- In3AlAsSb3 (Cm): r²SCAN mean bond length at the In site for 4-fold coordination 2.782 Å
- Ba2VO4 (I4/mmm), +2% biaxial strain in the (100) plane: GGA-PBEsol total magnetic moment per atom 0.1 μB/atom
- Bi3SbSe4Te2 (Cm): HSE06+D3(BJ) hole effective mass (harmonic mean over directions) 0.130 m_e, alloy formation enthalpy from the R3m parent compounds Sb2Se2Te and Bi2Se2Te 6.909 meV atom⁻¹
- rubidium silver selenide RbAgSe (#129): PET-OMat-S (machine-learned potential) min. optical phonon freq. at Γ (imag. as negative) 34.05 1/cm
- La-Pd-Au compound LaPd4Au (#65): GGA-PBEsol heat of formation -0.6 eV/atom
- BaCN2 (#166): DSH calculated bandgap 5.4 eV
- Hf-Ir-Cu compound Hf2IrCu (#225): GGA-PBEsol min. optical phonon freq. at Γ (imag. as negative) 74.73 1/cm
- Cu3NbSe3Te (#160): WC average volume per atom 23 A^3/atom